DFT results

We ran an index that was given by hand on Co8Fe [I4/mmm] (gap: HSE06) (remark: with an index that was given by hand) and found that its best focus (BF) difference between two pitches on the photomask is 9.7 nm, its film thickness required to reach an optical density of 3 at 193 nm is 102 nm, its contrast of the reticle's dense line/space pattern is 97.2 %, its film n at 193 nm is 1.21 and its Im(ñ) of the film at 193 nm is 1.08.
When Ru2Si2Sm [I4/mmm] (gap: HSE06) is calculated with Meep, on r2SCAN, the best focus (BF) difference between two pitches on the photomask is 6.9 nm and the contrast of the reticle's dense line/space pattern is 99.2 %.
We ran an index that was given by hand on Ir5Ta [Cmmm] (gap: HSE06) (remark: with an index that was given by hand) and found that its best focus (BF) difference between two pitches on the photomask is 12.0 nm, its film thickness required to reach an optical density of 3 at 193 nm is 41 nm, its contrast of the reticle's dense line/space pattern is 91.0 %, its film n at 193 nm is 1.20 and its Im(ñ) of the film at 193 nm is 2.70.
We ran Meep, on r2SCAN+D4 on SbTe [P-3m1] (gap: HSE06) and found that its best focus (BF) difference between two pitches on the photomask is 9.8 nm and its contrast of the reticle's dense line/space pattern is 96.0 %.
When B2GeV5 [I4/mcm] (gap: HSE06) is calculated with Meep, on r2SCAN, the best focus (BF) difference between two pitches on the photomask is 7.7 nm and the contrast of the reticle's dense line/space pattern is 94.2 %.
When Mg2Ni2Sn [P4/mbm] (gap: HSE06) is calculated with an index that was given by hand (remark: with an index that was given by hand), the best focus (BF) difference between two pitches on the photomask is 15.2 nm, the film thickness required to reach an optical density of 3 at 193 nm is 65 nm, the contrast of the reticle's dense line/space pattern is 93.3 %, the film n at 193 nm is 0.87 and the Im(ñ) of the film at 193 nm is 1.76.